HSE06 hybrid DFT gives Zn on Sn's site next to a vacancy of O in rutile SnO2 (P42/mnm) (in its lowest form at each charge) (remark: the supercell may bias an open shell's anisotropy; not checked against measurements) a slope of the formation energy with tensile biaxial strain in the (001) plane (charge +1, Fermi level at the valence band top) of -39 meV/%, a slope of the formation energy with tensile strain under uniaxial stress along [100] (charge +1, Fermi level at the valence band top, minimum over orientations) of -11 meV/% and a slope of the formation energy with tensile strain under uniaxial stress along [100] (charge +1, Fermi level at the valence band top, maximum over orientations) of -5 meV/%. DD-r2SCAN gives the La_{Al}–Ge_{Al} complex in α-Al2O3 (ground-state structure at each charge state q) (remark: the supercell may bias an open shell's anisotropy; not checked against measurements) a slope of the formation energy with tensile biaxial strain in the (001) plane (charge +2, Fermi level at the valence band top) of -481 meV/%, a slope of the formation energy with tensile strain under uniaxial stress along [100] (charge +2, Fermi level at the valence band top, minimum over orientations) of -206 meV/% and a slope of the formation energy with tensile strain under uniaxial stress along [100] (charge +2, Fermi level at the valence band top, maximum over orientations) of -143 meV/%. HSE06 hybrid DFT predicts that a vanadium-for-aluminum substitution in rhombohedral perovskite AlLaO3 (ground-state structure at each charge state q) (remark: rough, as the host's stress is far from linear; the supercell may bias an open shell's anisotropy; not checked against measurements) has a slope of the formation energy with tensile biaxial strain in the (001) plane (charge 0) of -144 meV/%, a slope of the formation energy with tensile strain under uniaxial stress along [100] (charge 0, minimum over orientations) of -40 meV/% and a slope of the formation energy with tensile strain under uniaxial stress along [100] (charge 0, maximum over orientations) of -24 meV/%. DD-r2SCAN predicts that the point defect Pd_{Ge} in rutile GeO2 (ground-state structure at each charge state q) (remark: the supercell may bias an open shell's anisotropy; not checked against measurements) has a slope of the formation energy with tensile biaxial strain in the (001) plane (charge -1, Fermi level at the valence band top) of -153 meV/% and a slope of the formation energy with tensile strain under uniaxial stress along [100] (charge -1, Fermi level at the valence band top) of -40 meV/%.